Calculated properties

## UFe2In (Fm-3m)
r²SCAN+SOC results
remark: doubtful
net magnetization: 0.39 μB/atom

## manganese boride (Mn5B6) (No. 65), ferromagnetic
DFT-PBEsol results
net magnetization: 0.70 μB/atom